{"formula": "CaLaPt2P2", "sg": "P-3m1", "xc": "r2SCAN", "450 nm reflectance [%]": 30, "550 nm reflectance [%]": 33, "633 nm reflectance [%]": 44, "650 nm reflectance [%]": 47}
{"formula": "La2Zn4Ga3Al", "sg": "P-4m2", "xc": "r2SCAN", "450 nm reflectance [%]": 55, "550 nm reflectance [%]": 57, "633 nm reflectance [%]": 56, "650 nm reflectance [%]": 56}
{"formula": "La5RuIn2", "sg": "Pbam", "xc": "r2SCAN", "450 nm reflectance [%]": 52, "550 nm reflectance [%]": 55, "633 nm reflectance [%]": 54, "650 nm reflectance [%]": 54}
{"formula": "YZrNi2", "sg": "Amm2", "xc": "r2SCAN", "450 nm reflectance [%]": 54, "550 nm reflectance [%]": 55, "633 nm reflectance [%]": 55, "650 nm reflectance [%]": 56}
{"formula": "BaLa3", "sg": "P4/mmm", "xc": "r2SCAN", "450 nm reflectance [%]": 65, "550 nm reflectance [%]": 63, "633 nm reflectance [%]": 65, "650 nm reflectance [%]": 65}
{"formula": "Ba2Au4Sn3Sb", "sg": "P-4m2", "xc": "r2SCAN", "450 nm reflectance [%]": 49, "550 nm reflectance [%]": 50, "633 nm reflectance [%]": 52, "650 nm reflectance [%]": 53}
{"formula": "ZrNb3", "sg": "Immm", "xc": "r2SCAN", "450 nm reflectance [%]": 53, "550 nm reflectance [%]": 54, "633 nm reflectance [%]": 60, "650 nm reflectance [%]": 63}
{"formula": "Ge3As2Te6", "sg": "R3m", "xc": "r2SCAN+rVV10", "450 nm reflectance [%]": 76, "550 nm reflectance [%]": 74, "633 nm reflectance [%]": 72, "650 nm reflectance [%]": 72}
{"formula": "Ba3Pt4Zn7", "sg": "C2/m", "xc": "r2SCAN", "450 nm reflectance [%]": 46, "550 nm reflectance [%]": 55, "633 nm reflectance [%]": 54, "650 nm reflectance [%]": 54}
{"formula": "Zr3GaP", "sg": "Cmcm", "xc": "r2SCAN", "450 nm reflectance [%]": 44, "550 nm reflectance [%]": 46, "633 nm reflectance [%]": 50, "650 nm reflectance [%]": 51}
{"formula": "AuIn4S3", "sg": "Pmmn", "xc": "r2SCAN+rVV10", "450 nm reflectance [%]": 35, "550 nm reflectance [%]": 36, "633 nm reflectance [%]": 36, "650 nm reflectance [%]": 35}
{"formula": "NaAu4Ga2", "sg": "P21/c", "xc": "r2SCAN", "450 nm reflectance [%]": 64, "550 nm reflectance [%]": 67, "633 nm reflectance [%]": 68, "650 nm reflectance [%]": 67}
{"formula": "Ca4ScNb3N8", "sg": "R-3m", "xc": "r2SCAN", "450 nm reflectance [%]": 33, "550 nm reflectance [%]": 27, "633 nm reflectance [%]": 17, "650 nm reflectance [%]": 16}
{"formula": "FeNiIr2", "sg": "I-4m2", "xc": "r2SCAN", "450 nm reflectance [%]": 69, "550 nm reflectance [%]": 69, "633 nm reflectance [%]": 67, "650 nm reflectance [%]": 67}
{"formula": "Ti3CrCo2", "sg": "P4/mmm", "xc": "r2SCAN", "450 nm reflectance [%]": 56, "550 nm reflectance [%]": 53, "633 nm reflectance [%]": 49, "650 nm reflectance [%]": 48}
{"formula": "La3Ni2IrZn3", "sg": "P-62m", "xc": "r2SCAN", "450 nm reflectance [%]": 53, "550 nm reflectance [%]": 53, "633 nm reflectance [%]": 59, "650 nm reflectance [%]": 60}